Computed values

DFT (PBEsol) gives Ba3 Ca1 O4 (Pm-3m, no. 221) (remark: doubtful: two programs disagree under PBEsol) a mixing energy relative to BaO and CaO in the Fm-3m structure of 128.8 meV/atom.